First-principles data

According to optPBE-vdW, L12 Ni3Pt in Pm-3m, no. 221 (-1.5% uniaxial strain parallel to [110]) has a mean atomic volume of 12.3 Å³/atom.
At the hybrid DFT (HSE06) level, tetragonal NiSr2SeO6 in I4/m, no. 87 (at the lattice parameters of Sr2NiTeO6) shows a net magnetic moment μ of 0.20 Bohr magnetons per atom.
According to r²SCAN+D3(BJ), triclinic SnZr3Se6Te2 in P1, no. 1 has a longest Se–X distance (X = first-shell neighbor) of 2.859 Å.
According to DFT (r2SCAN), rhombohedral Al2Hg3Se6 in R3, no. 146 has a mean atomic volume of 27.9 Å³/atom.
At the r²SCAN+rVV10+SOC level, orthorhombic Ga4La3 in Immm, no. 71 (remark: doubtful: it includes the strain energy of another functional's geometry) shows a ΔEf of -0.75 eV/atom.
At the DFT (r2SCAN) level, CoAuCuBi3 in P-3m1 shows a mean atomic volume of 21.8 Å³/atom.
At the DFT-PBEsol level, karrooite (Ti2MgO5) in Cmcm, no. 63 (under +5.4% shear between [010] and [100]) (remark: doubtful) shows a directional harmonic mean hole mass ⟨1/mh*⟩⁻¹ of 1.054 m₀.
According to DFT (r2SCAN), tetragonal Al2CoTi in P4/mmm, no. 123 has a density of states within about 0.2 eV of the Fermi energy of 0.690 states/eV per atom, a Fermi-surface average of vF of 3.447 10⁵ m/s, a Voigt–Reuss–Hill shear modulus of 97.55 GPa, an E_VRH of 240.2 GPa, a single-crystal elastic constant C11 of 269.5 GPa and a single-crystal elastic constant C12 of 74.56 GPa.
At the DFT (r2SCAN) level, triclinic Si6CSn4Ge in P1, no. 1 ((010) plane strained biaxially by -1%) (remark: doubtful: the gap is so narrow that the bands may be crossed or inverted) shows a calculated smallest direct gap of 0.040 eV.
At the DFT-PBEsol level, cubic Co5Ti in F-43m, no. 216 (remark: doubtful; without LO-TO splitting) shows a highest optical phonon frequency at Γ of 428 cm⁻¹.
At the DFT-PBEsol level, CsRb2Ag3As2 in R-3m (-1.5% biaxial strain in the (0001) plane) shows a calculated bandgap of 1.06 eV.
At the DFT (r2SCAN) level, cubic Rh3Pu in Pm-3m, no. 221 shows a min. optical phonon freq. at Γ (imag. as negative) of 133.1 cm⁻¹.